W/o-Hf0.5Zr0.5O2/W stack in short circuit ((001)-oriented Pca2_1 film, (110)-oriented metal), film thickness 8 cation layers, ordered cations, bcc W constrained to the film's in-plane lattice, abrupt junctions, one domain, P vs. cubic fluorite, top interface fully La-substituted in its last cation plane and deficient by 1/2 O per cation of that plane, P toward the bottom electrode by LDA on r2SCAN+rVV10 geometries (remark: not checked against measurements) → change in conduction band offset at the top electrode relative to the stoichiometric interface 0.67 eV